Relaxed structures from a DFT study of interstitial H at the Σ3 (112)[1-10] symmetric tilt grain boundary in diamond-cubic Si

They can include metastable forms and reference structures, such as a clean host or a free molecule. Learned potentials proposed many of the starting structures, and made any amorphous part.

A periodic cell (HSi224, net moment 1 μB), relaxed in r2SCAN:
225
Lattice="11.549 9.4297 0 -3.8497 9.4297 0 0 0 31.8957" pbc="T T T"
Si -2.78 10.248 0.086
Si 0.857 10.246 0.081
Si 4.917 10.249 0.082
Si 8.556 10.247 0.077
Si 2.885 11.465 0.44
Si 10.586 11.464 0.442
Si -0.96 11.701 0.495
Si 6.737 11.701 0.491
Si 0.895 6.32 1.678
Si 4.878 6.321 1.675
Si -2.185 8.616 1.723
Si 0.268 8.617 1.727
Si 5.507 8.616 1.717
Si 7.962 8.617 1.718
Si 4.742 15.75 1.674
Si 8.73 15.751 1.677
Si -0.963 2.995 2.668
Si 2.89 3.181 2.691
Si 2.888 5.58 2.736
Si 2.884 12.424 2.667
Si 6.737 12.611 2.687
Si 6.736 15.01 2.731
Si -0.963 5.376 2.776
Si 2.885 14.804 2.772
Si 0.99 2.338 3.814
Si 0.936 11.765 3.822
Si 4.836 11.767 3.81
Si 8.634 11.767 3.815
Si -2.803 9.412 3.869
Si 0.88 9.409 3.882
Si 4.887 9.411 3.862
Si 8.58 9.411 3.867
Si 2.89 8.638 4.908
Si 6.741 18.068 4.891
Si -0.963 6.226 4.992
Si 6.733 6.225 4.985
Si 2.889 6.281 4.978
Si 6.737 15.711 4.972
Si -0.968 8.596 5.088
Si 6.729 8.595 5.065
Si 0.969 3.123 6.026
Si 0.958 12.546 6.038
Si 4.812 12.552 6.021
Si 8.656 12.551 6.029
Si 0.973 5.476 6.094
Si 4.803 5.47 6.098
Si 4.819 14.904 6.086
Si 8.65 14.904 6.094
Si -0.959 2.346 7.119
Si -0.967 11.755 7.14
Si 2.893 11.772 7.131
Si 6.729 11.76 7.126
Si 2.899 9.411 7.176
Si 10.597 9.415 7.151
Si -0.97 9.395 7.294
Si 6.727 9.4 7.259
Si 0.971 6.261 8.319
Si 4.81 6.251 8.325
Si 0.991 8.612 8.339
Si 8.683 8.613 8.288
Si 4.816 15.692 8.308
Si 8.651 15.686 8.321
Si -2.922 8.606 8.365
Si 4.804 8.602 8.356
Si -0.959 3.135 9.325
Si 2.882 3.122 9.345
Si 2.899 12.559 9.34
Si 6.724 12.562 9.328
Si -0.961 5.501 9.437
Si 2.896 14.927 9.444
Si 6.727 14.928 9.449
Si 2.887 5.487 9.454
Si 0.952 2.289 10.396
Si 0.969 11.734 10.384
Si 4.816 11.71 10.398
Si 8.657 11.746 10.362
Si 8.667 9.401 10.499
Si -2.932 9.387 10.613
Si 0.982 9.396 10.569
Si 4.826 9.373 10.604
Si -0.953 6.306 11.678
Si 2.881 6.279 11.698
Si 6.762 6.296 11.689
Si -0.96 8.662 11.726
Si 6.8 8.662 11.749
Si 6.712 15.754 11.685
Si 2.895 8.643 11.765
Si 10.51 8.681 11.771
Si 0.962 12.562 12.534
Si 8.647 12.631 12.493
Si 0.924 3.052 12.571
Si 4.833 12.494 12.565
Si 0.949 5.402 12.721
Si 4.826 5.468 12.727
Si 4.824 14.839 12.728
Si 8.652 14.95 12.716
Si 2.89 2.465 13.718
Si 2.88 11.883 13.722
Si 6.799 11.869 13.713
Si 10.495 11.875 13.715
H 0.905 9.532 13.941
Si -0.633 9.574 13.92
Si 3.042 9.566 13.941
Si 7.401 9.576 13.913
Si 9.881 9.584 13.923
Si 0.949 5.299 15.06
Si 4.819 5.421 15.076
Si 4.82 14.732 15.07
Si 8.652 14.868 15.068
Si -1.016 4.044 15.472
Si 2.915 4.049 15.482
Si 2.865 13.47 15.482
Si 6.777 13.464 15.473
Si 6.826 8.615 16.032
Si 10.465 8.621 16.035
Si -0.936 8.608 16.065
Si 2.832 8.594 16.064
Si 0.94 7.195 16.395
Si 8.65 7.172 16.448
Si -2.93 7.375 16.429
Si 4.83 7.359 16.442
Si -1.037 3.117 17.623
Si 2.946 3.117 17.631
Si 2.824 12.539 17.628
Si 6.798 12.541 17.628
Si -0.276 10.25 17.675
Si 2.188 10.246 17.663
Si 7.423 10.244 17.678
Si 9.877 10.252 17.67
Si 0.955 6.273 18.608
Si 4.805 15.683 18.643
Si 8.647 15.854 18.643
Si 0.952 3.868 18.678
Si 4.814 4.04 18.734
Si 4.825 6.412 18.651
Si 4.809 13.284 18.69
Si 8.655 13.479 18.731
Si -0.939 7.1 19.766
Si 2.856 7.094 19.753
Si 6.768 7.094 19.79
Si -0.884 9.456 19.833
Si 2.806 9.45 19.809
Si 6.815 9.451 19.836
Si 10.503 9.453 19.812
Si 6.699 16.527 19.773
Si 0.949 0.803 20.85
Si 0.954 3.161 20.922
Si 4.8 10.225 20.854
Si 0.964 12.627 20.947
Si 4.807 12.582 20.931
Si 8.661 12.633 20.945
Si 0.975 10.259 21.034
Si 8.672 10.264 21.034
Si 2.874 3.958 22.036
Si -0.959 6.319 21.985
Si 2.876 6.311 21.966
Si 6.742 6.315 22.002
Si 6.725 13.389 22.042
Si 6.725 15.741 21.98
Si -0.957 3.964 22.051
Si 2.894 13.389 22.055
Si 0.968 7.103 23.088
Si 4.796 7.09 23.076
Si 8.668 7.105 23.098
Si -2.911 9.455 23.116
Si 4.787 9.45 23.12
Si 8.65 16.523 23.074
Si 0.979 9.462 23.235
Si 8.678 9.465 23.235
Si -0.99 10.252 24.242
Si 6.709 10.252 24.243
Si -0.96 3.186 24.28
Si 2.876 3.172 24.258
Si 2.906 10.263 24.344
Si 10.606 10.266 24.342
Si 2.889 12.612 24.283
Si 6.726 12.602 24.262
Si 0.973 6.306 25.291
Si 4.791 6.303 25.284
Si 4.823 15.737 25.298
Si 8.644 15.735 25.283
Si 0.968 3.942 25.404
Si 4.797 3.936 25.393
Si 4.818 13.371 25.406
Si 8.648 13.367 25.393
Si -0.969 7.12 26.312
Si 6.728 7.12 26.312
Si 2.885 7.159 26.361
Si 6.737 16.59 26.362
Si -0.984 9.462 26.451
Si 6.715 9.462 26.451
Si 2.893 9.491 26.607
Si 10.593 9.493 26.606
Si 0.991 3.133 27.644
Si 0.926 12.563 27.636
Si 4.841 12.563 27.645
Si 8.626 12.564 27.636
Si -2.821 10.2 27.73
Si 0.882 10.198 27.703
Si 4.878 10.199 27.729
Si 8.582 10.199 27.701
Si -0.967 6.235 28.44
Si 6.731 6.235 28.44
Si 2.885 6.425 28.546
Si 6.737 15.855 28.546
Si -0.967 3.916 28.66
Si 2.885 4.065 28.682
Si 2.882 13.346 28.659
Si 6.736 13.496 28.681
Si -2.812 6.998 29.669
Si 0.882 6.997 29.665
Si 4.886 6.998 29.668
Si 4.732 16.427 29.662
Si -2.195 9.286 29.876
Si 0.269 9.287 29.865
Si 5.504 9.286 29.873
Si 7.969 9.288 29.862
Si -0.964 3.995 31.01
Si 2.886 4.148 31.019
Si 2.884 13.425 31.009
Si 6.736 13.579 31.018
Si 0.915 5.397 31.421
Si 4.856 5.396 31.42
Si 4.764 14.826 31.418
Si 8.707 14.826 31.422

A periodic cell (HSi224, net moment 1 μB), relaxed in r2SCAN:
225
Lattice="11.549 9.4297 0 -3.8497 9.4297 0 0 0 31.8957" pbc="T T T"
Si -2.776 10.249 0.086
Si 0.861 10.247 0.082
Si 4.92 10.25 0.083
Si 8.559 10.248 0.078
Si 2.889 11.467 0.442
Si 10.59 11.465 0.443
Si -0.956 11.703 0.496
Si 6.74 11.702 0.492
Si 0.898 6.321 1.679
Si 4.88 6.322 1.676
Si -2.182 8.618 1.722
Si 0.272 8.618 1.728
Si 5.508 8.618 1.719
Si 7.963 8.618 1.719
Si 4.744 15.752 1.675
Si 8.732 15.753 1.677
Si -0.961 2.997 2.669
Si 2.892 3.183 2.692
Si 2.89 5.581 2.737
Si 2.886 12.426 2.668
Si 6.738 12.613 2.687
Si 6.738 15.012 2.732
Si -0.961 5.377 2.776
Si 2.887 14.806 2.773
Si 0.992 2.34 3.814
Si 0.939 11.767 3.824
Si 4.838 11.768 3.811
Si 8.635 11.769 3.816
Si -2.803 9.413 3.866
Si 0.883 9.411 3.883
Si 4.888 9.413 3.865
Si 8.578 9.413 3.869
Si 2.893 8.64 4.913
Si 6.74 18.071 4.888
Si -0.963 6.228 4.991
Si 6.734 6.227 4.988
Si 2.89 6.283 4.98
Si 6.737 15.714 4.972
Si -0.967 8.598 5.085
Si 6.728 8.597 5.07
Si 0.969 3.126 6.025
Si 0.961 12.547 6.04
Si 4.814 12.553 6.023
Si 8.655 12.553 6.029
Si 0.972 5.479 6.094
Si 4.805 5.472 6.1
Si 4.82 14.905 6.088
Si 8.65 14.906 6.094
Si -0.959 2.35 7.119
Si 10.593 9.419 7.145
Si -0.967 11.757 7.138
Si 2.895 11.773 7.134
Si 6.73 11.761 7.129
Si 2.898 9.412 7.184
Si -0.973 9.398 7.288
Si 6.724 9.401 7.267
Si 0.968 6.264 8.319
Si 4.81 6.251 8.328
Si 0.983 8.615 8.339
Si 8.684 8.614 8.289
Si 4.817 15.694 8.309
Si 8.65 15.691 8.319
Si -2.926 8.611 8.353
Si 4.802 8.601 8.371
Si -0.959 3.141 9.324
Si 2.88 3.124 9.343
Si 2.901 12.559 9.343
Si 6.728 12.564 9.331
Si -0.964 5.508 9.439
Si 2.898 14.926 9.446
Si 2.883 5.488 9.452
Si 6.729 14.929 9.451
Si 0.951 2.293 10.394
Si 0.968 11.737 10.383
Si 4.82 11.711 10.403
Si 8.662 11.748 10.365
Si 8.678 9.402 10.5
Si -2.928 9.389 10.598
Si 0.981 9.4 10.568
Si 4.837 9.376 10.622
Si -0.961 6.32 11.679
Si 2.875 6.285 11.693
Si 6.763 6.29 11.692
Si -0.967 8.675 11.732
Si 6.711 15.749 11.689
Si 2.89 8.646 11.757
Si 6.818 8.659 11.754
Si 10.523 8.679 11.771
Si 0.972 12.565 12.533
Si 8.665 12.634 12.495
Si 0.935 3.075 12.561
Si 4.848 12.475 12.577
Si 0.942 5.421 12.718
Si 4.818 5.471 12.722
Si 4.824 14.825 12.733
Si 8.653 14.953 12.722
Si 2.894 2.469 13.716
Si 2.884 11.887 13.724
Si 6.822 11.867 13.719
Si 10.518 11.879 13.714
Si -1.119 9.58 13.925
Si 2.551 9.568 13.935
Si 7.436 9.576 13.916
Si 9.915 9.585 13.923
H 1.011 9.533 13.951
Si 0.949 5.309 15.057
Si 4.814 5.423 15.07
Si 4.822 14.727 15.074
Si 8.656 14.871 15.074
Si -1.011 4.047 15.472
Si 2.908 4.054 15.479
Si 2.86 13.473 15.483
Si 6.784 13.464 15.477
Si 6.854 8.615 16.033
Si 10.492 8.621 16.035
Si -0.916 8.614 16.059
Si 2.852 8.6 16.071
Si 0.963 7.201 16.397
Si 8.674 7.17 16.448
Si -2.906 7.372 16.444
Si 4.851 7.367 16.427
Si -1.029 3.118 17.623
Si 2.95 3.123 17.629
Si 2.827 12.543 17.63
Si 6.805 12.54 17.631
Si 7.436 10.244 17.68
Si -0.271 10.256 17.671
Si 2.192 10.25 17.668
Si 9.891 10.251 17.669
Si 0.958 6.276 18.609
Si 4.829 6.424 18.643
Si 4.814 15.684 18.644
Si 0.958 3.871 18.679
Si 4.817 4.05 18.73
Si 4.815 13.285 18.691
Si 8.663 13.475 18.736
Si 8.653 15.847 18.651
Si -0.934 7.101 19.768
Si 2.86 7.099 19.752
Si 6.773 7.096 19.787
Si -0.879 9.458 19.83
Si 2.812 9.455 19.813
Si 6.824 9.453 19.837
Si 10.511 9.454 19.813
Si 6.706 16.526 19.777
Si 0.956 0.804 20.85
Si 0.96 3.163 20.922
Si 4.807 10.227 20.855
Si 0.969 12.633 20.944
Si 4.812 12.584 20.932
Si 8.668 12.631 20.949
Si 0.978 10.264 21.032
Si 8.68 10.263 21.036
Si 2.88 3.962 22.037
Si -0.952 6.321 21.987
Si 2.882 6.314 21.966
Si 6.747 6.317 22
Si 6.731 13.389 22.043
Si 6.732 15.742 21.983
Si -0.951 3.966 22.052
Si 2.899 13.391 22.055
Si -2.892 7.095 23.076
Si 0.975 7.107 23.088
Si 4.802 7.091 23.076
Si 8.674 7.105 23.099
Si -2.905 9.457 23.117
Si 4.794 9.452 23.12
Si 0.984 9.466 23.234
Si 8.684 9.465 23.237
Si -0.984 10.254 24.243
Si 6.716 10.253 24.244
Si -0.954 3.187 24.281
Si 2.882 3.175 24.259
Si 2.912 10.265 24.343
Si 10.612 10.267 24.343
Si 2.895 12.614 24.283
Si 6.732 12.602 24.263
Si 0.98 6.309 25.291
Si 4.797 6.304 25.284
Si 4.829 15.737 25.299
Si 8.65 15.736 25.284
Si 0.974 3.944 25.405
Si 4.803 3.937 25.393
Si 4.823 13.372 25.407
Si 8.655 13.368 25.394
Si -0.963 7.121 26.313
Si 6.734 7.121 26.314
Si 2.891 7.161 26.362
Si 6.743 16.592 26.362
Si -0.978 9.464 26.452
Si 6.721 9.463 26.452
Si 2.898 9.493 26.607
Si 10.599 9.494 26.607
Si 0.997 3.135 27.645
Si 0.931 12.564 27.637
Si 4.846 12.564 27.646
Si 8.632 12.565 27.637
Si -2.815 10.201 27.73
Si 0.888 10.2 27.704
Si 4.884 10.2 27.73
Si 8.587 10.2 27.702
Si -0.961 6.237 28.441
Si 6.736 6.236 28.441
Si 2.89 6.426 28.546
Si 6.742 15.857 28.546
Si -0.961 3.917 28.661
Si 2.89 4.066 28.683
Si 2.887 13.347 28.66
Si 6.74 13.497 28.682
Si -2.806 6.999 29.669
Si 0.888 6.999 29.666
Si 4.891 6.999 29.669
Si 4.737 16.429 29.663
Si -2.19 9.287 29.876
Si 0.275 9.288 29.866
Si 5.509 9.287 29.874
Si 7.973 9.289 29.863
Si -0.96 3.996 31.011
Si 2.89 4.149 31.02
Si 2.888 13.427 31.01
Si 6.74 13.58 31.018
Si 0.919 5.398 31.421
Si 4.86 5.397 31.421
Si 4.768 14.828 31.419
Si 8.711 14.827 31.422

A periodic cell (HSi224, net moment 1 μB), relaxed in r2SCAN:
225
Lattice="11.549 9.4297 0 -3.8497 9.4297 0 0 0 31.8957" pbc="T T T"
Si -2.781 10.248 0.081
Si 0.856 10.244 0.083
Si 4.917 10.248 0.087
Si 8.555 10.245 0.088
Si 2.884 11.464 0.444
Si 10.585 11.464 0.441
Si -0.961 11.7 0.493
Si 6.738 11.7 0.496
Si 0.892 6.318 1.679
Si 4.876 6.319 1.675
Si -2.19 8.614 1.717
Si 0.264 8.615 1.728
Si 5.509 8.613 1.72
Si 7.963 8.615 1.732
Si 4.741 15.747 1.681
Si 8.727 15.748 1.674
Si -0.969 2.992 2.668
Si 2.886 3.178 2.69
Si 2.885 5.577 2.735
Si 2.88 12.422 2.67
Si 6.736 12.609 2.692
Si 6.736 15.007 2.735
Si -0.968 5.372 2.774
Si 2.881 14.802 2.776
Si 0.984 2.333 3.809
Si 0.931 11.762 3.823
Si 4.834 11.763 3.811
Si 8.631 11.763 3.823
Si -2.815 9.407 3.86
Si 0.874 9.406 3.884
Si 4.885 9.408 3.863
Si 8.573 9.406 3.887
Si 2.89 8.633 4.903
Si 6.74 18.064 4.904
Si -0.972 6.221 4.989
Si 6.727 6.221 4.99
Si 2.885 6.276 4.977
Si 6.735 15.707 4.977
Si -0.983 8.591 5.079
Si 6.716 8.591 5.082
Si 0.961 3.117 6.02
Si 0.951 12.541 6.04
Si 4.81 12.547 6.021
Si 8.652 12.543 6.039
Si 0.966 5.468 6.087
Si 4.796 5.466 6.101
Si 4.816 14.899 6.086
Si 8.647 14.898 6.101
Si -0.979 11.751 7.135
Si 2.89 11.767 7.126
Si 6.722 11.751 7.134
Si 10.59 11.769 7.128
Si 2.902 9.406 7.168
Si 10.6 9.408 7.17
Si -0.99 9.391 7.28
Si 6.711 9.391 7.283
Si 4.8 6.243 8.33
Si 0.963 6.254 8.308
Si 0.979 8.603 8.288
Si 8.679 8.605 8.293
Si 4.812 15.685 8.307
Si 8.649 15.676 8.329
Si -2.917 8.597 8.393
Si 4.783 8.593 8.392
Si -0.955 3.127 9.335
Si 2.866 3.119 9.339
Si 6.718 12.55 9.337
Si 2.895 12.553 9.334
Si -0.96 5.494 9.442
Si 2.891 14.92 9.44
Si 6.721 14.915 9.45
Si 2.871 5.484 9.453
Si 0.952 2.275 10.413
Si 0.958 11.733 10.359
Si 4.805 11.697 10.404
Si 8.658 11.736 10.362
Si 0.972 9.391 10.495
Si 8.671 9.394 10.501
Si -2.907 9.372 10.657
Si 4.796 9.365 10.656
Si -0.941 6.298 11.685
Si 2.849 6.29 11.694
Si 6.764 6.291 11.683
Si -0.895 8.662 11.748
Si 6.697 15.725 11.688
Si 2.809 8.654 11.773
Si 6.806 8.656 11.754
Si 10.509 8.66 11.78
Si 0.957 12.613 12.488
Si 8.653 12.619 12.49
Si 0.95 3.013 12.598
Si 4.807 12.43 12.587
Si 0.95 5.375 12.738
Si 4.81 5.501 12.704
Si 4.806 14.791 12.727
Si 8.651 14.939 12.704
Si 2.951 2.436 13.716
Si 2.809 11.846 13.708
Si 6.803 11.852 13.711
Si 10.501 11.866 13.723
Si -0.287 9.573 13.91
Si 2.186 9.564 13.918
Si 7.417 9.565 13.917
Si 9.882 9.576 13.926
Si 0.946 5.327 15.078
Si 4.824 5.395 15.051
Si 4.81 14.714 15.063
Si 8.636 14.842 15.052
Si -1.014 4.048 15.473
Si 2.908 4.05 15.463
Si 2.858 13.445 15.456
Si 6.765 13.445 15.469
Si -0.937 8.597 15.999
Si 2.821 8.582 16.002
Si 6.825 8.613 16.032
Si 10.458 8.616 16.034
Si 8.645 7.161 16.443
Si 4.823 7.345 16.36
Si -2.933 7.363 16.372
Si 0.935 7.213 16.469
Si -1.05 3.124 17.624
Si 2.871 3.154 17.623
Si 3.059 10.24 17.645
H 0.913 10.28 17.612
Si 6.785 12.543 17.631
Si 2.879 12.567 17.619
Si 7.403 10.244 17.685
Si -0.624 10.253 17.667
Si 9.871 10.253 17.674
Si 4.821 6.391 18.593
Si 8.648 15.867 18.615
Si 0.914 3.906 18.7
Si 4.804 3.997 18.699
Si 0.94 6.296 18.658
Si 4.826 13.336 18.705
Si 8.644 13.489 18.724
Si 4.817 15.718 18.655
Si -0.966 7.11 19.783
Si 2.884 7.083 19.752
Si 6.749 7.093 19.771
Si 2.897 9.438 19.823
Si 6.806 9.45 19.844
Si 10.503 9.47 19.821
Si 6.714 16.55 19.771
Si -0.946 9.458 19.858
Si 0.922 0.818 20.894
Si 0.947 3.174 20.935
Si 4.83 10.229 20.919
Si 0.967 12.631 20.926
Si 4.811 12.59 20.936
Si 8.655 12.639 20.941
Si 0.986 10.266 20.954
Si 8.665 10.267 21.035
Si 2.882 3.96 22.032
Si -0.97 6.323 21.996
Si 2.89 6.311 21.967
Si 6.737 6.319 21.99
Si 2.892 13.394 22.049
Si 6.726 13.399 22.047
Si 6.731 15.751 21.977
Si -0.967 3.97 22.059
Si 0.973 7.109 23.073
Si 4.804 7.095 23.085
Si 8.667 7.111 23.087
Si -2.919 9.463 23.145
Si 8.645 16.531 23.088
Si 0.99 9.471 23.178
Si 4.808 9.456 23.164
Si 8.68 9.47 23.239
Si -0.971 10.254 24.226
Si -0.964 3.191 24.287
Si 2.883 3.174 24.254
Si 2.901 10.266 24.337
Si 6.726 10.259 24.27
Si 2.889 12.616 24.279
Si 6.731 12.609 24.267
Si 10.6 10.271 24.36
Si 0.978 6.313 25.281
Si 4.796 6.305 25.289
Si 4.823 15.74 25.291
Si 8.643 15.74 25.293
Si 0.973 3.947 25.397
Si 4.801 3.938 25.395
Si 4.817 13.375 25.404
Si 8.649 13.373 25.402
Si -0.963 7.123 26.31
Si 6.733 7.122 26.316
Si 2.887 7.162 26.36
Si -0.97 9.466 26.44
Si 6.734 16.594 26.365
Si 6.728 9.464 26.47
Si 2.89 9.494 26.603
Si 10.592 9.495 26.619
Si 0.995 3.138 27.638
Si 0.928 12.564 27.637
Si 4.841 12.565 27.644
Si 8.627 12.566 27.643
Si -2.811 10.203 27.72
Si 0.886 10.2 27.706
Si 4.878 10.202 27.729
Si 8.588 10.202 27.722
Si -0.962 6.238 28.438
Si 6.734 6.236 28.443
Si 2.886 6.426 28.544
Si 6.734 15.857 28.548
Si -0.963 3.919 28.659
Si 2.887 4.067 28.681
Si 2.883 13.346 28.662
Si 6.734 13.497 28.684
Si -2.81 6.999 29.665
Si 0.885 6.998 29.666
Si 4.887 6.999 29.668
Si 4.732 16.428 29.67
Si -2.192 9.288 29.869
Si 0.272 9.287 29.866
Si 5.501 9.287 29.876
Si 7.967 9.287 29.875
Si -0.963 3.995 31.009
Si 2.886 4.148 31.018
Si 2.885 13.424 31.012
Si 6.735 13.578 31.021
Si 0.915 5.396 31.421
Si 4.856 5.395 31.42
Si 4.763 14.825 31.424
Si 8.707 14.826 31.418

A periodic cell (HSi224, net moment 1 μB), relaxed in r2SCAN:
225
Lattice="11.549 9.4297 0 -3.8497 9.4297 0 0 0 31.8957" pbc="T T T"
Si -2.779 10.245 0.081
Si 0.859 10.242 0.082
Si 4.918 10.245 0.085
Si 8.556 10.242 0.085
Si 2.886 11.461 0.443
Si 10.586 11.46 0.44
Si -0.959 11.697 0.492
Si 6.739 11.698 0.495
Si 0.895 6.315 1.678
Si 4.88 6.316 1.674
Si -2.187 8.611 1.717
Si 0.268 8.612 1.727
Si 5.512 8.611 1.719
Si 7.966 8.613 1.73
Si 4.744 15.745 1.68
Si 8.73 15.746 1.673
Si -0.965 2.989 2.667
Si 2.89 3.176 2.689
Si 2.889 5.575 2.733
Si 2.884 12.42 2.669
Si 6.739 12.606 2.691
Si 6.739 15.005 2.734
Si -0.964 5.37 2.773
Si 2.885 14.8 2.774
Si 0.989 2.331 3.808
Si 0.935 11.76 3.822
Si 4.838 11.761 3.81
Si 8.636 11.761 3.822
Si -2.81 9.406 3.859
Si 0.879 9.404 3.883
Si 4.89 9.405 3.861
Si 8.578 9.405 3.885
Si 2.895 8.631 4.902
Si 6.745 18.062 4.903
Si -0.966 6.219 4.988
Si 6.732 6.219 4.989
Si 2.89 6.275 4.976
Si 6.74 15.705 4.976
Si -0.978 8.59 5.078
Si 6.722 8.589 5.08
Si 0.966 3.116 6.019
Si 0.957 12.54 6.038
Si 4.816 12.545 6.02
Si 8.658 12.541 6.038
Si 0.971 5.468 6.086
Si 4.802 5.465 6.1
Si 4.821 14.897 6.085
Si 8.652 14.896 6.1
Si -0.952 2.338 7.126
Si 6.728 11.75 7.133
Si -0.973 11.75 7.133
Si 2.896 11.766 7.125
Si 2.908 9.405 7.167
Si 10.607 9.407 7.168
Si -0.983 9.39 7.279
Si 6.718 9.39 7.281
Si 4.807 6.242 8.329
Si 0.969 6.254 8.307
Si 0.986 8.604 8.288
Si 8.686 8.603 8.291
Si 4.82 15.683 8.305
Si 8.657 15.676 8.328
Si -2.909 8.596 8.392
Si 4.791 8.592 8.39
Si -0.947 3.126 9.334
Si 2.873 3.119 9.337
Si 6.726 12.549 9.336
Si 2.903 12.552 9.332
Si -0.953 5.494 9.442
Si 2.899 14.919 9.439
Si 6.729 14.914 9.448
Si 2.878 5.484 9.452
Si 0.961 2.275 10.412
Si 0.965 11.734 10.359
Si 4.813 11.696 10.403
Si 8.667 11.733 10.359
Si 0.979 9.393 10.495
Si 8.682 9.392 10.499
Si -2.897 9.372 10.656
Si 4.806 9.364 10.654
Si -0.933 6.298 11.685
Si 2.856 6.292 11.692
Si 6.773 6.29 11.682
Si 6.708 15.723 11.686
Si -0.887 8.663 11.75
Si 2.818 8.656 11.77
Si 6.817 8.654 11.751
Si 10.52 8.658 11.779
Si 0.964 12.617 12.488
Si 8.665 12.615 12.488
Si 0.961 3.014 12.597
Si 4.815 12.428 12.586
Si 0.958 5.376 12.737
Si 4.817 5.506 12.703
Si 4.817 14.789 12.725
Si 8.661 14.933 12.702
Si 2.96 2.44 13.719
Si 6.813 11.845 13.707
Si 2.815 11.851 13.708
Si 10.514 11.863 13.721
Si -0.277 9.578 13.913
Si 2.196 9.565 13.915
Si 7.434 9.561 13.913
Si 9.899 9.572 13.927
Si 8.646 14.828 15.048
Si 0.952 5.328 15.078
Si 4.827 5.407 15.052
Si 4.822 14.711 15.06
Si -1.002 4.04 15.472
Si 2.913 4.054 15.464
Si 6.775 13.436 15.465
Si 2.862 13.454 15.455
Si -0.912 8.598 16.003
Si 2.848 8.583 15.997
Si 6.857 8.608 16.03
Si 10.49 8.614 16.033
Si 8.674 7.157 16.44
Si -2.905 7.35 16.36
Si 4.85 7.354 16.37
Si 0.964 7.214 16.47
Si -1.023 3.122 17.626
Si 2.887 3.155 17.623
Si 2.536 10.243 17.65
H 0.997 10.272 17.595
Si 6.813 12.536 17.627
Si 2.895 12.57 17.618
Si 7.442 10.239 17.682
Si -1.139 10.253 17.66
Si 9.91 10.251 17.674
Si 4.82 6.392 18.599
Si 4.825 15.704 18.647
Si 8.654 15.864 18.608
Si 0.933 3.921 18.704
Si 4.824 3.998 18.699
Si 0.939 6.307 18.663
Si 4.849 13.319 18.699
Si 8.665 13.486 18.722
Si -0.972 7.119 19.781
Si 2.88 7.085 19.757
Si 6.757 7.085 19.767
Si 2.87 9.437 19.827
Si 6.82 9.444 19.835
Si 10.513 9.464 19.825
Si 6.719 16.543 19.766
Si -0.976 9.466 19.851
Si 0.916 0.816 20.922
Si 0.947 3.174 20.936
Si 4.83 10.227 20.886
Si 0.968 12.631 20.926
Si 4.817 12.587 20.932
Si 8.662 12.636 20.939
Si 0.968 10.266 20.953
Si 8.672 10.264 21.034
Si 2.881 3.958 22.034
Si -0.972 6.327 21.994
Si 2.888 6.309 21.969
Si 6.74 6.314 21.987
Si 2.895 13.389 22.045
Si 6.731 13.395 22.044
Si 6.734 15.748 21.974
Si -0.966 3.973 22.059
Si 0.97 7.109 23.073
Si 4.804 7.091 23.079
Si 8.669 7.107 23.085
Si 4.8 9.452 23.139
Si 8.644 16.532 23.09
Si -2.931 9.463 23.166
Si 0.973 9.471 23.177
Si 8.677 9.467 23.238
Si -0.979 10.253 24.237
Si -0.965 3.19 24.287
Si 2.881 3.173 24.256
Si 2.895 10.262 24.323
Si 6.716 10.255 24.258
Si 2.889 12.612 24.274
Si 6.73 12.605 24.264
Si 10.59 10.271 24.371
Si 0.975 6.312 25.28
Si 4.796 6.303 25.286
Si 4.823 15.737 25.289
Si 8.641 15.737 25.293
Si 0.971 3.945 25.398
Si 4.801 3.935 25.392
Si 4.817 13.372 25.401
Si 8.647 13.37 25.402
Si -0.965 7.12 26.31
Si 6.732 7.12 26.314
Si 2.886 7.159 26.357
Si -0.973 9.463 26.447
Si 6.732 16.592 26.365
Si 6.722 9.462 26.461
Si 2.889 9.492 26.594
Si 10.586 9.493 26.625
Si 0.994 3.135 27.639
Si 0.929 12.561 27.635
Si 4.84 12.562 27.642
Si 8.626 12.563 27.643
Si -2.814 10.2 27.724
Si 0.887 10.197 27.704
Si 4.875 10.198 27.724
Si 8.581 10.199 27.72
Si -0.963 6.234 28.438
Si 6.734 6.233 28.441
Si 2.886 6.423 28.542
Si 6.733 15.854 28.548
Si -0.964 3.915 28.659
Si 2.887 4.064 28.679
Si 2.884 13.344 28.66
Si 6.733 13.494 28.683
Si -2.81 6.997 29.665
Si 0.885 6.994 29.665
Si 4.886 6.996 29.666
Si 4.731 16.425 29.669
Si -2.19 9.285 29.871
Si 0.274 9.284 29.865
Si 5.498 9.284 29.874
Si 7.963 9.284 29.873
Si -0.962 3.992 31.008
Si 2.887 4.145 31.016
Si 2.886 13.421 31.01
Si 6.736 13.575 31.019
Si 0.917 5.393 31.42
Si 4.857 5.393 31.418
Si 4.764 14.823 31.422
Si 8.708 14.823 31.417
